Computed values

Within r2SCAN+rVV10 shifted to the HSE06 gap, Na2BaCeBr8 [P2/m] is found to have a static refractive index n(0) of 1.87, an optical dielectric constant of 3.49, a n at 589 nm of 1.95, a birefringence in the long-wavelength limit of 0.046, an optical anisotropy Δn (589 nm) of 0.157 and a direct absorption edge (α = 1 μm⁻¹) of 1.76 eV.
Within r²SCAN, Ba<sub>3</sub>LaNb<sub>2</sub>O<sub>9</sub> [P-3m1, trigonal] is found to have a local magnetic moment on Nb of 0.07 Bohr magnetons.
Within r2SCAN+rVV10, C<sub>5</sub>H<sub>15</sub>Cl<sub>2</sub>NPW [P-1, triclinic] is found to have a hole effective mass at 4 degrees from the crystallographic a direction of 3.5 m_e and a hole mass m<sub>h</sub> at 9° off the b-axis of 20 m_e.
Within r²SCAN, CuZn<sub>3</sub>InS<sub>5</sub> [P1, triclinic] is found to have an elastic stiffness constant C<sub>11</sub> of 145 GPa, an elastic stiffness constant C<sub>12</sub> of 45.4 GPa, an elastic stiffness constant C<sub>13</sub> of 45.3 GPa, an elastic stiffness constant C<sub>22</sub> of 120 GPa, an elastic stiffness constant C<sub>23</sub> of 58.1 GPa and an elastic stiffness constant C<sub>33</sub> of 120 GPa.